Computed values

Formula & Space group & System & Theory & Remark & ΔE_sub [eV] \\
\hline
ε-cobalt monosilicide & - & Ni_{Co}, 1/16 substitution & DFT-PBE & - & 0.18 \\
Si₂CGe & #186 & N_{C}, 1/8 substitution & DFT-PBEsol & doubtful: it includes the strain energy of another functional's geometry & -0.31 \\
CdZn₂Te₃ & #186 & Al_{Zn} (site 1 of 2), 1/12 substitution & SevenNet-l3i5 (machine-learned potential) & - & 0.06 \\
Mg₂CdZnO₄ & #123 & P_{O} (next to 2 Cd and 4 Mg), 1/16 substitution & DFT-PBEsol & - & 6.62 \\
Al₂PAs & #160 & Ge_{As}, 1/7 substitution & PBE+D3 & doubtful: it includes the strain energy of another functional's geometry & 2.03 \\
buetschliite (K₂CaC₂O₆) & - & Ba_{K}, 1/8 substitution & WC & - & 0.59 \\
ZrSn₃S₈ & #166 & P_{S} (next to 3 Sn), 1/16 substitution & DFT-PBEsol & - & 1.96 \\
SnSi3C2Ge2 & P3m1 & In substituting for Sn, 1 in 4 & DFT (LDA) & doubtful: it includes the strain energy of another functional's geometry & -0.40 \\
CdMgBr₂I₂ & #25 & S_{I} (next to 2 Cd), 1/8 substitution & PBE+D3(BJ) & - & 1.89 \\
BiSbSeTe₂ & - & Si_{Sb} in a sheet, 1/4 substitution & PET-OMat-S (machine-learned potential) & - & 0.87 \\
Hf4CoIr3Sb4 & P-43m & Bi substituting for Sb, 1 in 8 & TPSS & doubtful: it includes the strain energy of another functional's geometry & 1.03 \\
Ge5Si9 & R3m & P substituting for Ge (site 1 of 5), 1 in 15 & DFT-PBEsol & - & 0.30 \\